Calculated properties

Q: What does PBEsol ΔSCF on r2SCAN+rVV10 geometries give for a surface O atom (bonded to Si, and to Zr of the adsorbate; 0.3 Å below the adsorbate-free surface's top heavy atom) beside the adsorbed product of the step O-SiMe3* + ZrCl4 → O-ZrCl3* + SiMe3Cl (earlier: SiMe3(NMe2) binds at O-H and loses NMe2 as HNMe2) on α-cristobalite SiO₂(101) surface with 4.9 single silanol groups per nm² (coverage 0.61 per nm²) (remark: its lab check passed, but had no case like this; the product may have lower forms)?
A: The O 1s BE (vs. E_vac of the adsorbate-free surface, one-point calibration to experiment) is 537.25 eV and the O 1s chemical shift referenced to the substrate's own O 1s line is -0.69 eV.

Q: What does HSE06 ΔSCF on r2SCAN+rVV10 geometries give for an O atom (bonded to H and C, and to Hf of the surface; donating an H bond to O) of intact adsorbed acetic acid on clean monoclinic HfO₂(001) surface (coverage 0.95 per nm²) (remark: its lab check passed, but had no case like this; the surface is metastable, as it has a lower form; at best metastable, as a reacted form is lower; a bond of the surface opens)?
A: The O 1s BE (vs. E_vac of the adsorbate-free surface, one-point calibration to experiment) is 538.73 eV and the O 1s chemical shift referenced to the substrate's own O 1s line is 2.68 eV.

Task: estimate the r2SCAN ΔSCF on r2SCAN+rVV10 geometries result for a surface O atom (bonded to H and 2 Al, and to Ga of the adsorbate; donating 2 H bonds to O; level with the adsorbate-free surface's top heavy atom) beside intact adsorbed GaF3 on surface-hydroxylated (0001) α-Al₂O₃ (areal density of bridging OH = 15.3 nm⁻²) (coverage 0.73 per nm²) (remark: its lab check passed, but had no case like this).
Answer: O 1s BE (vs. E_vac of the adsorbate-free surface, one-point calibration to experiment) 537.01 eV, O 1s chemical shift referenced to the substrate's own O 1s line 2.77 eV, initial-state part of BE(O 1s) − BE(substrate O 1s) 2.31 eV and final-state term of ΔEB(O 1s) relative to the substrate peak 0.46 eV